Simulation summary

When (cyclopentadienyl)tris(dimethylamido)hafnium adsorbed on a full inhibitor layer of benzenethiol (bound by PhSH + OH* → C6H5S* + H2O; 4.2 per nm²), less one molecule per cell, on amorphous HfO2 with 6.7 OH per nm² (1.19 nm² cell, gas at 10 Pa) is calculated with transition-state theory on optB88-vdW//r2SCAN+rVV10 (remark: not checked against measurements; one patch of a glass that a learned potential made; with estimated vibrations), the log10 θ_mol,eq (fractional, non-reactive) at 250 °C is -4.8.

When the reaction Ti(CH3CH(CH3)O)4* → Ti(CH3CH(CH3)O)3* + CH3CH(CH3)O* on N/Ti-terminated TiN(100) is calculated with RPBE//rev-vdW-DF2 (remark: this method puts whole depositions too far uphill), the reaction energy at infinite separation of the adsorbed species is 0.16 eV.

We ran ωB97M(2)//PBE0-D3(BJ) on the gas-phase reaction SiCl2(PH3) → SiCl2 + PH3 (remark: not checked against measurements) and found that its bond dissociation enthalpy at 298 K is 28.7 kJ mol⁻¹.

When Pbcn-phase Hf0.5Zr0.5O2 with Sc and Ta substituting 6.25% and 6.25% of the cations, respectively (no applied stress, one SQS realization with cell contents Hf14Zr14Sc2Ta2O64) is calculated with DFT-LDA (remark: not checked against measurements), the theoretical bandgap energy (counting any defect levels) is 4.17 eV.

We ran PBE0-D3(BJ)//ωB97X-D3(BJ) on the gas-phase dissociative electron attachment e⁻ + V(O)Me2 → V(O)Me⁻ + CH3 (remark: not checked against measurements) and found that its thermodynamic threshold energy at 0 K is 1.18 eV.

When V_O defect in a stack of m-HfO2(010) sandwiched between TiN(001) electrodes, with added O at an areal density of 7.5 nm⁻² (distance to the outermost electrode plane 7.0 Å, interface 2, in HfO2 (monoclinic), coordination 4 Hf, sheet density 9.4×10¹³ cm⁻²) is calculated with r²SCAN (remark: one site in one model; only metastable here), the d_min(Hf–Hf) across the vacancy is 3.35 Å.

We ran optB88-vdW//rev-vdW-DF2 on the loss of one H atom from adsorbed CH2C(C)CH2 to the Mo(111) surface, leaving CH2C(C)CH* and H* (remark: not checked against measurements) and found that its reaction energy at infinite separation of the adsorbed species is -0.33 eV.

We ran one-shot HSE06 on r2SCAN+rVV10 orbitals and geometries on a free-standing (110) film of 8 cation layers cut from tetragonal (P42/nmc) ZrO2 (indexed on a 3.6 × 3.6 × 5.2 Å cell, with 2 × (O replaced by 2 F) on each face per 26 Å² cell) (remark: not checked against measurements; it may have no barrier to the lower form; only metastable; the k-mesh can miss a band edge) and found that its average bulk-based EA of the two surfaces is 3.13 eV.

We ran one-shot HSE06 on r2SCAN+rVV10 orbitals and geometries on a substrate-free ultrathin film of anatase-type TiO2 (parent space group I41/amd, (100) orientation, 8 cation layers) ((2×1) cell, NH-for-O substitution at a coverage of 4 per 72 Å² on each side) (remark: not checked against measurements; sensitive to the arrangement of H; the k-mesh can miss a band edge) and found that its average ionization potential of the two surfaces is 6.55 eV.

When a C atom (bonded to H, 2 C and Zr; one of 5 alike) of intact adsorbed ZrCp(NMe2)3 on amorphous InGaZnO4 bearing 6.9 OH groups per square nanometer (areal coverage of 0.86 per square nanometer) is calculated with r2SCAN ΔSCF on r2SCAN+rVV10 geometries (remark: its lab check passed, but had no case like this; one small patch, and a learned potential made the glass; the surface is metastable, as it has a lower form; at best metastable, as a reacted form is lower), the C 1s XPS peak position on a binding-energy scale zeroed at the adsorbate-free surface's vacuum level and calibrated with one measured line is 290.04 eV.

We ran B3LYP-D4/C-PCM with no outer waters on the [Co(OH)3(H2O)3] species in an aqueous medium (oct., spin mult. 1) and found that its Co–O(hydroxo) bond length is 1.857 Å, its r_min(Co–O_water) is 2.014 Å and its maximum Co–O(water) bond length is 2.021 Å.

When the reaction Ni(py)2* + 2 Cl* → Ni vacancy + NiCl2(py)2(g) (py = pyridine) at a top Ni atom (originally bonded to 5 Cl) on NiCl2(10-14) (1.44 nm² cell) is calculated with HSE06-D3(BJ)//r2SCAN+rVV10 (remark: not checked against measurements; a structure isn't fully relaxed; another spin state is close in energy), the etch product desorption energy is 2.05 eV.

When the gas-phase dissociative ionization e⁻ + Si(NEt2)(OMe)2 → Si(NEt2)(OMe) + OCH3⁺ (rearranged) + 2 e⁻ is calculated with r2SCAN-D4//ωB97X-D3(BJ) (remark: not checked against measurements), the thermodynamic threshold energy at 0 K is 10.25 eV.

We ran ωB97M-V//ωB97X-D3(BJ) on the gas-phase reaction e + SiClI3 → SiI3 + Cl⁺ + 2e (remark: not checked against measurements) and found that its thermodynamic threshold energy at 0 K is 17.34 eV.

We ran r2SCAN+rVV10//rev-vdW-DF2 on PF3 adsorbed on (110)-oriented, Al/Ni-terminated NiAl after prior adsorption of 4.9 Al(CH3) per nm² (simulation cell of 1.64 nm² in the surface plane) (remark: the same calculation in rev-vdW-DF2 missed its lab check on clean surfaces; the clean surface's cell may differ in width) and found that its ΔΔE_ads vs. clean surface (positive = weaker binding) is -0.01 eV.

When wurtzite Al0.67Sc0.33N:Si with 6.25% cation-site substitution and 2.08% of cation sites vacant for charge compensation (no applied stress, one SQS realization with cell contents Al28Sc16Si3N48) is calculated with r²SCAN, the open-circuit LA velocity along c, vL^D is 8.67 km/s.

We ran HSE06 ΔSCF on r2SCAN+rVV10 geometries on a surface O atom (bonded to H and 2 Al; donating an H bond to Cl; 2.4 Å below the adsorbate-free surface's top heavy atom) beside reacted SiMeCl3 (split into CH3Cl2Si (on O) and Cl (with no bond to the surface)) on amorphous Al2O3 with 7.2 OH per nm² (coverage 0.90 per nm²) (remark: its lab check passed, but had no case like this; one small patch, and a learned potential made the glass; the surface is metastable, as it has a lower form; other products may be lower) and found that its O 1s XPS peak position on a binding-energy scale zeroed at the adsorbate-free surface's vacuum level and calibrated with one measured line is 538.08 eV and its oxygen 1s core-electron binding energy shift (ΔCEBE) from the same level in the substrate is 2.09 eV.

We ran LAK + Landauer transport on the Σ35 (513)[11-2] symmetric tilt grain boundary in rock-salt ZrN (remark: the same calculation in r2SCAN missed its lab check on pure metals' clean boundaries) and found that its area-specific resistance is 0.765 fΩ m², its average probability of electron reflection is 46.3 % and its G/A (Landauer) is 0.6053 ×10¹⁵ S/m².

We ran a collision-limit estimate on PBE0-D3(BJ) on the gas-phase reaction RhCl(PF3)2 → RhCl(PF3) + PF3 (remark: not checked against measurements; spin-orbit coupling is treated only roughly; a ground state's spin is unsure) and found that its log₁₀ of the upper-bound high-pressure-limit rate coefficient in s⁻¹ at 200 °C is -2.8, its log₁₀ of the upper-bound high-pressure-limit rate coefficient in s⁻¹ at 300 °C is 1.1 and its log₁₀ of the upper-bound high-pressure-limit rate coefficient in s⁻¹ at 400 °C is 3.8.

When one Ti-for-Al substitution 4.7 Å deep in θ-CuAl2(001) with Al termination is calculated with RPBE on rescaled rev-vdW-DF2 geometries (remark: the same calculation in rev-vdW-DF2 missed its lab check on pure metals), the ΔE_sub (Ti from Ti(s), Al to Al(s)) is -0.28 eV.

We ran r²SCAN on a Si dopant on a Nb site (SiNb) in NbN [P-6m2] (chemical potentials bounded by the elemental phases or spontaneous vacancy formation, competing compounds not considered) (remark: not checked against measurements) and found that its defect formation energy of dissolved Si, Nb-rich chemical potentials, bulk Si reference is 4.48 eV and its defect formation energy of dissolved Si, N-rich chemical potentials, bulk Si reference is 1.82 eV.

When substitutional Pb on the Si site at the 30° Shockley partial dislocation in Si [Fd-3m] (Burgers vector 1/6⟨112⟩, line along ⟨110⟩, glide plane (111), core structure: glide set, with its core atoms paired along the line, one defect per 15.4 Å of line) is calculated with HSE06 on r2SCAN geometries (remark: the same calculation in r2SCAN missed its lab check), the segregation energy to the dislocation for charge state 0, sign chosen so that positive means attraction is 0.41 eV.

We ran DFT-LDA on Zn-substituted polar orthorhombic ZrO2 with Zn on 6.25% of cation sites and 3.12% of the O sites vacant to compensate it (no applied stress, one SQS realization with cell contents Zr30Zn2O62) and found that its average low-frequency dielectric constant at constant strain is 27.1, its ε11^S (static, a = long axis) is 21.3, its constant-strain static dielectric constant, b-axis component is 26.6 and its static dielectric constant along the polar c axis at fixed strain is 33.6.

We ran r²SCAN on an O vacancy near the interface of Al2O3 on GaN(0001) (4.8 Å into the amorphous Al2O3 from interface 1, the Ga face, (0001), of GaN against Al2O3, at a site bonded to 3 Al) (remark: one site in one model; a metastable level in HSE06; not converged with the cell's size; a lower structure may be missing; the same calculation in HSE06 missed its lab check) and found that its (+2/+1) charge transition level above the VBM of GaN is 1.82 eV.